First-principles data

When MoNbTa$_2$ (F$\bar{4}$3m) is calculated with SCAN+rVV10, the density of states within about 0.2 eV of the Fermi energy is 1.036 states/eV per atom and the avg. Fermi velocity v$_F$ is 6.125 10⁵ m/s.

We ran HSEsol+SOC on MoCu2 (Fd-3m) (on the lattice of MoNi2) and found that its density of states within about 0.2 eV of the Fermi energy is 0.613 states/eV per atom.

We ran LAK on CuPt$_7$ (Fm$\bar{3}$m) (remark: doubtful) and found that its density of states within about 0.2 eV of the Fermi energy is 1.236 states/eV per atom.

When Ag$_6$InSn (Fm$\bar{3}$m) is calculated with HSE06 hybrid DFT, the density of states within about 0.2 eV of the Fermi energy is 0.216 states/eV per atom.

We ran HSE06 hybrid DFT on MoTi (Amm2) and found that its density of states within about 0.2 eV of the Fermi energy is 0.667 states/eV per atom.

We ran r2SCAN meta-GGA on NbPdWZr (Immm) (+1% strain applied along the [010] axis) and found that its density of states within about 0.2 eV of the Fermi energy is 0.784 states/eV per atom, its strain energy is 0.836 meV atom⁻¹ and its uniaxial stress σ (positive in tension) is 1.436 GPa.

We ran vdW-DF3-opt1 on T′-lanthanum cuprate (I4/mmm) ((001) biaxial strain, ε$_∥$ = +2%, ε$_⊥$ = 0) and found that its density of states within about 0.2 eV of the Fermi energy is 0.163 states/eV per atom, its strain energy is 11.98 meV atom⁻¹ and its avg. in-plane stress (+ = tension) is 6.916 GPa.

When C$_2$HfSc$_3$Sn$_2$ (P3m1) is calculated with r2SCAN meta-GGA, the density of states within about 0.2 eV of the Fermi energy is 0.324 states/eV per atom.

When GaLi$_3$ (Fm$\bar{3}$m) is calculated with WC, the density of states within about 0.2 eV of the Fermi energy is 0.396 states/eV per atom and the avg. Fermi velocity v$_F$ is 8.147 10⁵ m/s.

When GaLaNiZn (R3m) is calculated with HSE06 hybrid DFT, the density of states within about 0.2 eV of the Fermi energy is 0.583 states/eV per atom and the avg. Fermi velocity v$_F$ is 3.952 10⁵ m/s.

We ran GGA-PBEsol on NSc$_2$ (I4$_1$/amd) and found that its density of states within about 0.2 eV of the Fermi energy is 0.982 states/eV per atom, its Voigt–Reuss–Hill shear modulus is 79.30 GPa, its Hill-averaged Young's modulus is 194.7 GPa, its elastic tensor component C$_{11}$ is 238.3 GPa, its elastic tensor component C$_{12}$ is 66.23 GPa and its elastic tensor component C$_{13}$ is 77.05 GPa.

When B31 nickel monosilicide (under biaxial strain of +3% in the (001) plane) is calculated with BEEF-vdW, the density of states within about 0.2 eV of the Fermi energy is 0.267 states/eV per atom, the strain energy is 16.66 meV atom⁻¹ and the avg. in-plane stress (+ = tension) is 7.049 GPa.

We ran BLYP+SOC on IrNiZnZr (F$\bar{4}$3m) (at the lattice parameters of MgZrIrNi) and found that its density of states within about 0.2 eV of the Fermi energy is 0.685 states/eV per atom.

When Ba$_4$LiZn (P4/mmm) is calculated with r2SCAN+SOC, the density of states within about 0.2 eV of the Fermi energy is 1.176 states/eV per atom.

When Al$_2$Fe$_3$Pb (P$\bar{3}$m1) is calculated with r2SCAN+SOC, the density of states within about 0.2 eV of the Fermi energy is 0.870 states/eV per atom, the largest atomic spin magnetic moment is 2.091 μB and the largest magnitude of the atomic orbital moment μ$_L$ is 0.092 μB.

When InRuSc$_2$ (P4/mmm) (under an applied pressure of 6 GPa) is calculated with HSE06 hybrid DFT, the density of states within about 0.2 eV of the Fermi energy is 0.227 states/eV per atom and the avg. Fermi velocity v$_F$ is 7.536 10⁵ m/s.